HSEsol gives Sr2CaSe3 in Cmcm (+2.25% shear strain between [001] and [010]) a computed band gap of 2.5 eV. r2SCAN gives CaInAlF6 in P312 a computed band gap of 4.3 eV. r2SCAN gives tetragonal NaTl$_2$TaSe$_4$ in I$\bar{4}$2m a computed band gap of 2.1 eV. mBEEF predicts that Mg2Pd6B in Fm-3m has a computed band gap of 0.0 eV. HSE06 predicts that rhombohedral NaAg$_2$ScCl$_6$ in R3 has a computed band gap of 4.2 eV. PBEsol predicts that LiCu2TaSeS3 in Imm2 has a computed band gap of 1.8 eV. rev-vdW-DF2 predicts that rhombohedral WMoS$_2$Te$_2$ in R3m (remark: doubtful: the gap is so narrow that the bands may be crossed or inverted) has a computed band gap of 0.1 eV. PBEsol predicts that orthorhombic copper cobalt tin sulfide in Fmm2 (-3% axial strain in the [010] direction) has a computed band gap of 0.0 eV.